Task: estimate the WC result for K$_{2}$LiP [R3m].
Answer: computed smallest direct gap 0.512 eV

Task: estimate the r2SCAN meta-GGA result for InGa$_{5}$P$_{3}$Sb$_{3}$ [P3m1].
Answer: volume 25.4 Å³ per atom

Q: What does DFT (PBEsol) give for ZrV$_{2}$C$_{2}$ [R-3m] (in the unit cell of TaV$_{2}$C$_{2}$)?
A: The lowest optical phonon at the zone centre (negative if imaginary) is 156.0 cm⁻¹.

Task: estimate the DFT-LDA result for Sc$_{3}$AsS$_{2}$Se$_{4}$ [Cm] (uniaxial strain ∥ [010]: +0.75%).
Answer: volume 21.4 Å³ per atom